{"formula": "Cu9Pd2Sb2Zn5", "sg": "#99", "xc": "r2SCAN", "heat of formation [eV/atom]": -0.1}
{"formula": "C3Na2Nb6O6", "sg": "#193", "xc": "r2SCAN", "heat of formation [eV/atom]": -1.8}